rutile GeO$_2$, $\mathrm{N_{O}}$-$\mathrm{N_{O}}$ associate, charge 0, spin 1, about C2h symmetry, nucleus: Ge with 5 O at 1.86 to 1.92 Å and 1 N at 1.91 Å, 1.91 Å from the atom with the most spin, mean of 4 alike by PBEsol on HSE06 geometries → quadrupole coupling eQVzz/h of ⁷³Ge 32.2 MHz, net spin on the atom (in its Voronoi cell) -0.005 electrons